Calculated properties

With r²SCAN, we obtain for an In atom (bonded to 6 O; 3.27 Å from the defect) at interstitial H (charge -1; as H on metal; nearest metals In at 1.7 Å, In at 3.1 Å, In at 3.3 Å, Ga at 3.6 Å and Zn at 3.7 Å) in amorphous In-Ga-Zn oxide (In:Ga:Zn = 3:1:2) (remark: such values missed their lab check, which had only other elements; a learned potential made the glass; usually not the lowest form at this charge) a quadrupole coupling constant C_Q of ¹¹⁵In of 259 MHz and an asymmetry ηQ of the quadrupole coupling tensor of 0.79. Calculations on Ru(dmpd)2 adsorbed on Ru(10-15) (dmpd: 2,4-dimethylpentadienyl) with detailed balance with unit sticking on r2SCAN+rVV10//rev-vdW-DF2 (remark: the same calculation in rev-vdW-DF2 missed its lab check on binding energies; some starts fell apart, so it may be short-lived) yield a log10 of the desorption rate constant in s⁻¹ at 200 °C of -40.4, a log10 of the desorption rate constant in s⁻¹ at 300 °C of -30.2 and a log10 of the desorption rate constant in s⁻¹ at 400 °C of -23.1. With ωB97X-D3(BJ), we obtain for the exchange reaction Si(CH3)3(N(CH3)2) (g) + Zn(C2H5)2 (g) → Si(CH2CH3)(CH3)2(N(CH3)2) (g) + Zn(C2H5)(CH3) (g) a S(products) − S(reactants) at 298 K and 1 bar of 2.7 J/(mol K) and a reaction zero-point energy change ΔE_ZPE of -0.4 kJ/mol. With harmonic transition-state theory on rev-vdW-DF2, we obtain for the reaction Mo((CH3)3CNH)(NH)* → Mo((CH3)3CNH2)N* on Mo/N-terminated β-Mo2N(001) (remark: this method missed its lab check on barriers) a base-10 logarithm of the forward reaction rate constant in s⁻¹ at 200 °C of -10.0, a base-10 logarithm of the forward reaction rate constant in s⁻¹ at 300 °C of -5.8, a base-10 logarithm of the forward reaction rate constant in s⁻¹ at 400 °C of -2.9 and a log10 of the reverse rate constant in s⁻¹ at 300 °C of 1.2.